When perovskite SrTiO$_{3}$ with 2 Ta substituting for Ti and 1 Sr vacancy per 4 formula units (most favorable arrangement found, cell and ions relaxed, space group C2, pseudo-cubic axes with a ≤ b ≤ c, monodomain fixed-strain response at 0 K) is calculated with PBEsol (remark: the same calculation in r2SCAN+rVV10 missed its lab check; a very soft mode makes the permittivity uncertain along one axis; the cell is polar, so this may be a frozen ferroelectric's response; omits the quantum motion that keeps real SrTiO3 non-polar), the mean static permittivity is 319, the static permittivity along a is 476, the static permittivity along b is 305 and the static permittivity along c is 176.